| formula | space group | system | method | remark | result |
|---|---|---|---|---|---|
| InP doped with Hg to 1×10¹³ cm⁻³ at a strain of +0.45% | - | - | VASP (r²SCAN) | - | binding energy 63.9 meV; rms radius 1.78 nm; freeze-out temperature 69.2 K |
| MgNb4Sn2Ge | I4/mcm | - | r2SCAN | - | net magnetic moment 0.00 μB per atom |
| Cs2Lu4Rh11 | P-3m1 | - | PBE | - | formation energy -0.41 eV per atom |
| Th5Pb4 | P63/mcm | - | r2SCAN | - | density 11.87 g/cm³; energy above competing phases -55 meV/atom; cohesive energy 5.05 eV/atom; states at Fermi level 0.64 per eV per atom |
| PrNi2P2 | I4/mmm | - | r2SCAN | - | volume 15.0 Å³ per atom |
| Pa3Np | Pm-3m | (100) facet | PBE | - | work function 3.41 eV |
| CaThF6 | P-6m2 | - | r2SCAN | - | volume 12.9 Å³ per atom |
| SiO2: α-quartz with 1 N added and 2 O removed, in charge state +1, structure 8e3ef9 | - | - | Our DFT code (PBEsol) | - | energy from the start -1.35 eV |
| La5P4Se | Immm | (010) facet | r²SCAN+rVV10 | - | surface energy 0.80 J/m² |
| In in Ir at 300 °C | - | - | Our DFT code (LDA) | - | solute-vacancy binding energy 0.289 eV; exchange barrier 0.771 eV; solute's relaxation volume 4.22 Å³; log10 of the solute's D in cm²/s -37.20 |
| TaSe2Br2 | P-1 | - | r²SCAN+rVV10 | - | density 6.38 g/cm³; energy above competing phases 45 meV/atom; cohesive energy 4.17 eV/atom |
| Zr3Pd5 | P4/nmm | interstitial hydrogen (H(i)) | r2SCAN | - | binding energy of one added H atom 1.04 eV; volume that one added H atom takes up 2.4 Å³; change of the cell's net moment with one H atom added 0.00 μB |
| LiMgI3 | C2/m | - | r²SCAN+rVV10 | - | net magnetic moment 0.00 μB per atom |
| Rh/Ni1/Co3/Ir2/Cu1 multilayer under −1.5% strain | - | - | spin-polarised PBEsol | - | work function 5.07 eV; cap's work of separation 5.44 J/m² |
| Pd3Au/Ir(111) (ε = −1%) | - | - | VASP (RPBE) | - | d-band centre -2.08 eV; lowest exchange energy with the second layer 0.98 eV; height of OH above the scaling line 0.15 eV; overpotential of oxygen reduction 0.521 V; overpotential of hydrogen evolution 0.06 V |
| Na3ScF6 | R3 | - | r2SCAN | - | net magnetic moment 0.00 μB per atom |
| CaNiSiH | P4/nmm | - | r²SCAN+rVV10 | - | net magnetic moment 0.00 μB per atom |
| TiCr4Ge3 | I4/mcm | - | LDA | - | volume 12.5 Å³ per atom |
| La2SbO2 | I4/mmm | - | r2SCAN | - | net magnetic moment 0.00 μB per atom |
| WS2, doped with 10^20.55 cm⁻³ Nb, grown at 1100 °C with anion share 0.88 | - | - | HSE06 defect energies with mass action | - | log10 of the holes per cm³ 20.55; supersaturation -0.112 eV |
| 4H-SiC crystal grown in hydrogen (10^−1 bar, 1700 °C, anion share 1) with Al incorporated at 10^20.08 cm⁻³ | - | - | VASP (PBEsol with hybrid band edges) | hydrogen from H2 or its compound with the anion, whichever gives it the lower chemical potential | log10 of the holes per cm³ 17.52; log10 of the compensating charge per cm³ 18; supersaturation 0.277 eV |
| YNi4Sn2 | P42/mnm | - | r2SCAN | - | density 8.24 g/cm³; energy above competing phases 122 meV/atom; cohesive energy 4.44 eV/atom; states at Fermi level 0.89 per eV per atom |
| LaRu2Si2 | I4/mmm | - | PBE | - | density 7.34 g/cm³; energy above competing phases -148 meV/atom; cohesive energy 6.24 eV/atom; states at Fermi level 0.42 per eV per atom |
| CaBeH4 | I41/a | - | r2SCAN | - | calculated band gap 3.33 eV |